{"compound": "Li2MgHg", "space_group": "P4/mmm", "method": "MACE-MPA-0 (machine-learned potential)", "remark": "doubtful: the cell and its end members may not have kept one structure", "energy of mixing from LiHg and LiMg in the Pm-3m structure [meV/atom]": -34.61}